Calculated properties

LDA+U run on Mg5VO6 (space group C2/m) finished: largest spin moment on one atom = 2.682 μB
GGA-PBEsol run on RuTlF6 (space group R-3m), (11-20) surface, 11.5 Å film finished: electron affinity = 7.00 eV
WC run on SrCaAuAl(010) surface (space group Amm2), 8.7 Å thick finished: density of states within about 0.2 eV of the Fermi level = 0.821 states/eV per atom
HSE run on Y2Sc6Sb7As (space group Imm2) finished: calculated band gap = 0.00 eV